First-principles data

IrCo3Ni (Imm2), -2% biaxial strain in the (010) plane by GGA-PBEsol -> longest center-to-vertex distance in the Ni coordination polyhedron 2.503 Å, out-of-plane strain normal to (010) 2.169 %